Calculated properties

PBE run on TaTe4 in P4/mcc, (100) surface, 19.8 Å film finished: surface energy = 0.10 J/m2
PBE run on B19 PtTi (100) surface in Pmma, 11.6 Å thick layer finished: surface energy = 1.81 J/m2
PBEsol run on tetragonal VTiCN (110) surface in P4/mmm, 8.3 Å thick layer finished: surface energy = 1.52 J/m2
PBEsol run on alpha-GeTe (11-20) surface, 12.7 Å thick layer (remark: doubtful: it includes the strain energy of another functional's geometry) finished: surface energy = 0.44 J/m2
PBE run on hexagonal ordered Hf0.25Zr0.75 (0001) surface in P63/mmc, 10.2 Å thick layer finished: surface energy = 1.77 J/m2
PBEsol run on hexagonal RhAgO2 (10-10) surface in P63/mmc, 10.6 Å thick layer finished: surface energy = 1.15 J/m2
PBEsol run on rutile HfO2 (001) surface in P42/mnm, 8.0 Å thick layer (remark: doubtful: it includes the strain energy of another functional's geometry) finished: surface energy = 2.22 J/m2
PET-MAD-S 1.6 (machine-learned potential) run on trigonal GeSi3C3Sn (11-20) surface in P3m1, 5.0 Å thick layer finished: surface energy = 1.34 J/m2
CHGNet 0.3.0 (machine-learned potential) run on orthorhombic ordered In0.5Al0.5N (010) surface in Pmc21, 5.8 Å thick layer finished: surface energy = 0.82 J/m2
r2SCAN+D4 run on cubic CdAu2Ca (110) surface in Fm-3m, 9.7 Å thick layer (remark: doubtful: it includes the strain energy of another functional's geometry) finished: surface energy = 0.81 J/m2
WC run on orthorhombic GaIn2NAs2 (100) surface in Imm2, 3.9 Å thick layer (remark: doubtful: it includes the strain energy of another functional's geometry) finished: surface energy = 0.42 J/m2
EAM (force field) run on trigonal Pd2NiCo3Fe3 (10-10) surface in P31m, 15.4 Å thick layer finished: surface energy = 1.90 J/m2